Simulation summary

Task: estimate the rev-vdW-DF2 result for HfTe2 (space group P63mc).
Answer: density of states within about 0.2 eV of the Fermi level 0.227 states/eV per atom

Q: What does MS-PBEl give for Hf3Ti2In (space group Cmmm)?
A: The density of states within about 0.2 eV of the Fermi level is 1.239 states/eV per atom.

Task: estimate the DFT-PBEsol result for Pd2Si3 (space group P63/mmc).
Answer: density of states within about 0.2 eV of the Fermi level 0.271 states/eV per atom

Q: What does HSE03 give for V2MoRe (space group F-43m)?
A: The density of states within about 0.2 eV of the Fermi level is 0.390 states/eV per atom and the mean Fermi velocity is 7.053 10⁵ m/s.

Q: What does DFT (r2SCAN) give for tetra-auricupride (AuCu) (-2% [100] uniaxial strain)?
A: The density of states within about 0.2 eV of the Fermi level is 0.247 states/eV per atom, the mean Fermi velocity is 11.35 10⁵ m/s and the uniaxial stress, positive in tension is -3.236 GPa.

Task: estimate the vdW-DF-cx result for PtIr (space group Pmmn).
Answer: density of states within about 0.2 eV of the Fermi level 1.142 states/eV per atom and mean Fermi velocity 3.997 10⁵ m/s

Task: estimate the BLYP result for SrCo2Ge2 (space group I4/mmm) (at the lattice parameters of SrRu2Ge2).
Answer: density of states within about 0.2 eV of the Fermi level 0.667 states/eV per atom, spin polarisation near the Fermi level -2.70 % and largest spin moment on one atom 0.711 μB

Q: What does hybrid DFT (HSE06) give for C15 TiCo2 (space group Fd-3m) (+3% biaxial strain parallel to (110))?
A: The density of states within about 0.2 eV of the Fermi level is 0.829 states/eV per atom, the energy relative to the unstrained cell is 16.36 meV/atom and the mean in-plane stress, positive in tension is 8.817 GPa.

Q: What does r²SCAN+D3(BJ)+SOC give for VO2 (space group P63/mmc)?
A: The density of states within about 0.2 eV of the Fermi level is 0.412 states/eV per atom, the largest spin moment on one atom is 0.794 μB and the largest orbital moment on one atom, in size is 0.014 μB.

Q: What does DFT (r2SCAN) give for PbGe2 (space group I41/amd) (at the lattice parameters of SnGe2)?
A: The density of states within about 0.2 eV of the Fermi level is 0.110 states/eV per atom.

Q: What does TM give for LuNiF6 (space group R-3)?
A: The density of states within about 0.2 eV of the Fermi level is 0.506 states/eV per atom, the spin polarisation near the Fermi level is 100 % and the largest spin moment on one atom is 0.915 μB.

Q: What does rMS-RPBEl give for A15 V3Si (space group Pm-3n) (+1.6% [111] uniaxial strain)?
A: The density of states within about 0.2 eV of the Fermi level is 1.395 states/eV per atom, the energy relative to the unstrained cell is -0.846 meV/atom and the uniaxial stress, positive in tension is 1.280 GPa.

Task: estimate the hybrid DFT (HSE06) result for In6Al2O (space group Fm-3m) (at the lattice parameters of Sc6Al2O) (remark: doubtful).
Answer: density of states within about 0.2 eV of the Fermi level 0.343 states/eV per atom

Q: What does DFT (r2SCAN) give for BaMgAlSn2 (space group I-4m2) (shear strain of +2.25% between the [001] and [100] directions)?
A: The density of states within about 0.2 eV of the Fermi level is 0.385 states/eV per atom, the energy relative to the unstrained cell is 0.769 meV/atom and the shear stress is 0.385 GPa.

Q: What does hybrid DFT (HSE06) give for BaPd2P2 (space group P4/mmm) (at the lattice parameters of CaPd2P2)?
A: The density of states within about 0.2 eV of the Fermi level is 0.250 states/eV per atom.

Task: estimate the AM05 result for TiNbZn2 (space group P4/mmm).
Answer: density of states within about 0.2 eV of the Fermi level 0.702 states/eV per atom and mean Fermi velocity 3.889 10⁵ m/s

Task: estimate the DFT-PBEsol result for W2TiSi2C5 (space group R3m) (+2% [0001] uniaxial strain).
Answer: density of states within about 0.2 eV of the Fermi level 0.357 states/eV per atom, energy relative to the unstrained cell 4.910 meV/atom and uniaxial stress, positive in tension 6.859 GPa

Q: What does DFT-PBEsol give for TaCuAl2 (space group P4/mmm)?
A: The density of states within about 0.2 eV of the Fermi level is 0.260 states/eV per atom, the mean Fermi velocity is 6.387 10⁵ m/s, the shear modulus (Hill average) is 93.30 GPa, the Young's modulus (Hill average) is 232.7 GPa, the elastic constant C11 is 257.0 GPa and the elastic constant C12 is 106.8 GPa.

Task: estimate the optB88-vdW result for Sc3Pd2Al3Si (space group P-62m).
Answer: density of states within about 0.2 eV of the Fermi level 0.439 states/eV per atom

Q: What does hybrid DFT (HSE06) give for Ta2VMo3 (space group P4/mmm) (at the lattice parameters of Ta2NbMo3)?
A: The density of states within about 0.2 eV of the Fermi level is 0.696 states/eV per atom.

Q: What does DFT (r2SCAN) give for RhCu2 (space group I4/mmm)?
A: The density of states within about 0.2 eV of the Fermi level is 1.031 states/eV per atom, the mean Fermi velocity is 3.269 10⁵ m/s, the Drude plasma energy (mean over directions) is 5.940 eV, the Drude plasma energy (in the basal plane) is 6.577 eV, the Drude plasma energy (along c) is 4.396 eV and the resistivity times mean free path, ρλ (mean over directions) is 7.221 10⁻¹⁶ Ω m².

Q: What does GFN1-xTB (tight binding) give for PbGe9 (space group I-4m2)?
A: The density of states within about 0.2 eV of the Fermi level is 0.080 states/eV per atom.

Q: What does PBEsol+U+SOC give for CaFeCoP2 (space group I-4m2)?
A: The density of states within about 0.2 eV of the Fermi level is 0.523 states/eV per atom.

Q: What does DFT-PBEsol give for TiCuAl2 (space group P4/mmm)?
A: The density of states within about 0.2 eV of the Fermi level is 0.464 states/eV per atom, the mean Fermi velocity is 4.566 10⁵ m/s, the shear modulus (Hill average) is 81.22 GPa, the Young's modulus (Hill average) is 200.6 GPa, the elastic constant C11 is 214.2 GPa and the elastic constant C12 is 79.14 GPa.

Task: estimate the DFT (r2SCAN) result for HfZrTi2Si4 (space group Pm).
Answer: density of states within about 0.2 eV of the Fermi level 0.255 states/eV per atom

Task: estimate the MS-PBEl result for BaPdSn (space group P63/mmc).
Answer: density of states within about 0.2 eV of the Fermi level 1.041 states/eV per atom

Q: What does hybrid DFT (HSE06) give for MgZrCu (space group P4/nmm) (on the lattice of MgZrAg)?
A: The density of states within about 0.2 eV of the Fermi level is 0.347 states/eV per atom.

Task: estimate the DFT (LDA) result for LaIrSn3 (space group I4mm).
Answer: density of states within about 0.2 eV of the Fermi level 0.344 states/eV per atom

Q: What does DFT (r2SCAN) give for ZnPd5Al4 (space group P4/mmm)?
A: The density of states within about 0.2 eV of the Fermi level is 0.311 states/eV per atom.

Q: What does WC give for SrAu3 (space group R-3m) (at the lattice parameters of SrZn3)?
A: The density of states within about 0.2 eV of the Fermi level is 0.253 states/eV per atom and the mean Fermi velocity is 7.660 10⁵ m/s.

Task: estimate the r²SCAN+SOC result for VAu (space group P4/mmm).
Answer: density of states within about 0.2 eV of the Fermi level 1.146 states/eV per atom, mean Fermi velocity 3.591 10⁵ m/s, Drude plasma energy (mean over directions) 5.622 eV, Drude plasma energy (in the basal plane) 5.920 eV, Drude plasma energy (along c) 4.974 eV and resistivity times mean free path, ρλ (mean over directions) 6.692 10⁻¹⁶ Ω m²

Q: What does DFT (LDA) give for WO2 (space group C2/c)?
A: The density of states within about 0.2 eV of the Fermi level is 0.374 states/eV per atom.